According to r2SCAN on HSE06 geometries, the (V_O + N_O) complex in sapphire (Al2O3) (charge +2, spin 1/2, about C1 symmetry, nucleus: Al with 5 O at 1.86 to 1.97 Å and 1 N at 2.00 Å, 2.0 Å from the atom with the most spin) has a quadrupole coupling eQVzz/h of ²⁷Al of -1.57 MHz and a net spin on the atom (in its Voronoi cell) of 0.004 electrons.